Simulation summary

gaseous Ru(CO)2(CNMe), name: dicarbonyl(methyl isocyanide)ruthenium | binary-encounter-Bethe (BEB) theory on G0W0 levels//ωB97X-D3(BJ) (remark: not checked against measurements) | total electron-impact ionization cross section at 50 eV 19.8 Å² | total electron-impact ionization cross section at 70 eV 21.0 Å² | total electron-impact ionization cross section at 100 eV 20.7 Å² | total electron-impact ionization cross section at 200 eV 16.9 Å² | total electron-impact ionization cross section at 500 eV 10.1 Å² | total electron-impact ionization cross section at 1000 eV 6.21 Å²
gaseous SiCl2(NEt2), name: dichloro(diethylamido)silicon | binary-encounter-Bethe (BEB) theory on G0W0 levels//ωB97X-D3(BJ) (remark: not checked against measurements) | total electron-impact ionization cross section at 50 eV 22.9 Å² | total electron-impact ionization cross section at 70 eV 23.9 Å² | total electron-impact ionization cross section at 100 eV 23.0 Å² | total electron-impact ionization cross section at 200 eV 17.9 Å² | total electron-impact ionization cross section at 500 eV 10.3 Å² | total electron-impact ionization cross section at 1000 eV 6.19 Å²